{"formula": "MgHf₄N₅", "sg": "C2/m, No. 12", "xc": "DFT-r2SCAN", "rigidity modulus [GPa]": 181, "Young's modulus E [GPa]": 438}
{"formula": "Hg2Cd2ZnTe5", "sg": "C2", "xc": "r²SCAN+rVV10", "rigidity modulus [GPa]": 15, "Young's modulus E [GPa]": 41}
{"formula": "Ca₂RhZn₆", "sg": "P3̄m1, No. 164", "xc": "DFT-r2SCAN", "rigidity modulus [GPa]": 26, "Young's modulus E [GPa]": 68}
{"formula": "La₂TeI₂", "sg": "R3̄m, No. 166", "xc": "r²SCAN+D4", "rigidity modulus [GPa]": 8, "Young's modulus E [GPa]": 22}
{"formula": "Sc₅Ge₃", "sg": "P6₃/mcm, No. 193", "xc": "DFT-PBEsol", "rigidity modulus [GPa]": 72, "Young's modulus E [GPa]": 172}
{"formula": "Mg2Ge2As3P", "sg": "C2", "xc": "r²SCAN+rVV10", "rigidity modulus [GPa]": 30, "Young's modulus E [GPa]": 78}
{"formula": "Hf2AuN", "sg": "P63/mmc", "xc": "DFT-r2SCAN", "rigidity modulus [GPa]": 88, "Young's modulus E [GPa]": 230}
{"formula": "Ga₂SeS₅", "sg": "P1, No. 1", "xc": "r²SCAN+rVV10", "rigidity modulus [GPa]": 14, "Young's modulus E [GPa]": 33}
{"formula": "LiCo₂Ni₅", "sg": "Fmm2, No. 42", "xc": "DFT-r2SCAN", "rigidity modulus [GPa]": 81, "Young's modulus E [GPa]": 211}
{"formula": "Pt₂Bi₃Sb", "sg": "P2₁, No. 4", "xc": "r²SCAN+rVV10", "rigidity modulus [GPa]": 42, "Young's modulus E [GPa]": 112}
{"formula": "CrTi₂O₅", "sg": "P1̄, No. 2", "xc": "r²SCAN+U", "rigidity modulus [GPa]": 93, "Young's modulus E [GPa]": 242}
{"formula": "La₃CSb", "sg": "P4/mbm, No. 127", "xc": "DFT-r2SCAN", "rigidity modulus [GPa]": 34, "Young's modulus E [GPa]": 87}
{"formula": "erlichmanite (osmium disulfide)", "xc": "r²SCAN+rVV10", "rigidity modulus [GPa]": 154, "Young's modulus E [GPa]": 373}
{"formula": "Ge₂AsTe₆", "sg": "C2/c, No. 15", "xc": "DFT-r2SCAN", "rigidity modulus [GPa]": 11, "Young's modulus E [GPa]": 30}
{"formula": "UVC₂", "sg": "Pnma, No. 62", "xc": "r²SCAN+rVV10", "rigidity modulus [GPa]": 143, "Young's modulus E [GPa]": 362}
{"formula": "NiSnS", "sg": "P2₁3, No. 198", "xc": "r²SCAN+rVV10", "rigidity modulus [GPa]": 67, "Young's modulus E [GPa]": 167}